Ru(EtCp)2 adsorbed on a free monolayer of h-BN, coverage 0.74 per nm², intact; rev-vdW-DF2//r²SCAN+rVV10 (remark: not checked against measurements); E<sub>ads</sub> (negative for stable adsorption): -0.67 eV
SiH2(NHtBu)2 adsorbed on dried amorphous SiO2, with strained, exposed Si and 1.4 free OH per nm², molecular adsorbate, areal density 0.69 nm⁻²; r²SCAN+rVV10 (remark: this method missed its lab check; one small patch, and a learned potential made the glass; the surface is metastable, as it has a lower form); E<sub>ads</sub> (negative for stable adsorption): -1.94 eV
SiH<sub>4</sub> adsorption on OH- and H-covered Si(100)-2×1, one OH and one H per dimer, all OH on the same side of the row, molecular adsorbate, areal density 0.85 nm⁻²; r²SCAN+rVV10 (remark: not checked against measurements); E<sub>ads</sub> (negative for stable adsorption): -0.26 eV
tricarbonyl(2,3-dimethylbutadiene)ruthenium adsorbed on bare Mo(110), molecular adsorbate, areal density 0.89 nm⁻²; vdW-DF2 (remark: the same calculation in r2SCAN+rVV10 missed its lab check; at best metastable, as a reacted form is lower in r2SCAN+rVV10); E<sub>ads</sub> (negative for stable adsorption): -2.61 eV
SiH3(NiPr2) adsorbed on hydroxylated α-Al2O3(0001), with 15.3 bridging OH per nm², coverage 0.73 per nm², intact; rev-vdW-DF2//r²SCAN+rVV10 (remark: not checked against measurements); E<sub>ads</sub> (negative for stable adsorption): -0.58 eV
HfCl<sub>4</sub> on the (001) face of fluorinated monoclinic HfO<sub>2</sub> with 7.6 bridging F/nm², molecular adsorbate, areal density 0.95 nm⁻²; RPA@PBEsol//r²SCAN+rVV10 (remark: not checked against measurements; one of several forms of this termination; the surface is metastable, as it has a lower form); E<sub>ads</sub> (negative for stable adsorption): -2.36 eV
HI adsorbed on the Ru(0001)(2×2)-O surface with O in hcp hollows at 1/4 ML, molecular adsorbate, areal density 0.99 nm⁻²; RPBE (remark: not checked against measurements; at best metastable, as a reacted form is lower in r2SCAN+rVV10); E<sub>ads</sub> (negative for stable adsorption): -0.26 eV
Ir(MeCp)(cod) adsorbed on Ir(111) precovered with 5.6 NH per nm², 1.61 nm² cell, cod: 1,5-cyclooctadiene; r²SCAN+rVV10//rev-vdW-DF2 (remark: the same calculation in rev-vdW-DF2 missed its lab check on clean surfaces; the layer has a lower arrangement that the search missed; the search may have missed a lower arrangement of the layer); adsorption energy (negative values indicate binding): -1.34 eV
Rh(EtCp)(cod) adsorbed on Rh(111), cod: 1,5-cyclooctadiene; optB88-vdW//rev-vdW-DF2 (remark: the same calculation in rev-vdW-DF2 missed its lab check); adsorption energy (negative values indicate binding): -1.63 eV; energy of formation from Rh(s), CH<sub>4</sub>(g) and H<sub>2</sub>(g): 13.36 eV
SiH<sub>3</sub>OC(CH<sub>3</sub>)(CHC(CH<sub>3</sub>)(O)) adsorbed on Co/Si-terminated CoSi(100); RPBE//rev-vdW-DF2 (remark: the same calculation in rev-vdW-DF2 missed its lab check; a lower, chelated state may have been missed); adsorption energy (negative values indicate binding): -1.02 eV; formation energy relative to CH<sub>4</sub>(g), H<sub>2</sub>O(g), SiH<sub>4</sub>(g) and H<sub>2</sub>(g): 5.18 eV
TiI4* on Si-terminated TiSi2(021) (C49 phase, cell with a < c < b); optB88-vdW//rev-vdW-DF2 (remark: the same calculation in rev-vdW-DF2 missed its lab check; the surface itself rearranges); adsorption energy (negative values indicate binding): -1.94 eV; energy of formation from Ti(s), HI(g) and H<sub>2</sub>(g): -6.68 eV
Al(CH<sub>3</sub>)Cl<sub>2</sub>/γ-TiAl(110) (Al-terminated); RPBE//rev-vdW-DF2 (remark: the same calculation in rev-vdW-DF2 missed its lab check); adsorption energy (negative values indicate binding): -0.96 eV; E<sub>form</sub> using solid Al and CH<sub>4</sub>, HCl and H<sub>2</sub> gases as references: -2.38 eV